First-principles data

compound	functional	remark	result
amorphous Te$_{58}$Ge$_{22}$Se$_{20}$	r²SCAN with HSE06's shift	a learned potential made the glass; this method failed a lab check: Tauc gap, between like materials	calculated Tauc band gap 0.838 eV
amorphous ZnO-In$_2$O$_3$-SnO$_2$-WO$_3$ (molar ratio 47.7:16.3:27.9:8.1)	r²SCAN with HSE06's shift	a learned potential made the glass	calculated Tauc band gap 2.587 eV; refractive index n at λ = 633 nm 2.080
amorphous Al$_2$O$_3$-B$_2$O$_3$ (molar ratio 67:33)	r²SCAN with HSE06's shift	a learned potential made the glass	calculated Tauc band gap 6.300 eV; refractive index n at λ = 633 nm 1.622
amorphous Al$_{0.78}$Si$_{0.22}$O$_{1.42}$N$_{0.12}$	r²SCAN with HSE06's shift	a learned potential made the glass	calculated Tauc band gap 5.532 eV; refractive index n at λ = 633 nm 1.679
amorphous Ge$_{42}$Se$_{39}$Sb$_{19}$	r²SCAN with HSE06's shift	a learned potential made the glass; this method failed a lab check: Tauc gap, between like materials	calculated Tauc band gap 0.624 eV
amorphous La$_2$O$_3$-ZrO$_2$-Al$_2$O$_3$-HfO$_2$ (molar ratio 20.5:39.7:16.4:23.3)	r²SCAN with HSE06's shift	a learned potential made the glass	calculated Tauc band gap 5.409 eV; refractive index n at λ = 633 nm 2.022
amorphous Si59Mg41 oxynitride with 36% N	r²SCAN with HSE06's shift	a learned potential made the glass	calculated Tauc band gap 5.231 eV; refractive index n at λ = 633 nm 1.758
amorphous La$_2$O$_3$-TiO$_2$ (molar ratio 86.9:13.1)	r²SCAN with HSE06's shift	a learned potential made the glass	calculated Tauc band gap 4.774 eV; refractive index n at λ = 633 nm 2.076
amorphous Hf$_{0.74}$Zr$_{0.18}$La$_{0.08}$O$_{1.04}$N$_{0.61}$	r²SCAN with HSE06's shift	a learned potential made the glass	calculated Tauc band gap 3.403 eV; refractive index n at λ = 633 nm 2.391
amorphous Ge$_{50}$Te$_{38}$Sb$_{12}$	r²SCAN with HSE06's shift	a learned potential made the glass; this method failed a lab check: Tauc gap, between like materials	calculated Tauc band gap 0.410 eV
amorphous Ta$_2$O$_5$-TiO$_2$-ZrO$_2$ (molar ratio 24.2:41:34.8)	r²SCAN with HSE06's shift	a learned potential made the glass	calculated Tauc band gap 4.291 eV; refractive index n at λ = 633 nm 2.238
amorphous HfO$_2$-TiO$_2$ (molar ratio 88:12)	r²SCAN with HSE06's shift	a learned potential made the glass	calculated Tauc band gap 4.253 eV; refractive index n at λ = 633 nm 2.153